First-principles data

SiO2-LAU at T = 335 K and p = 0.8 bar, 20% Xe in Kr by VASP (rev-vdW-DF2) → selectivity 14.2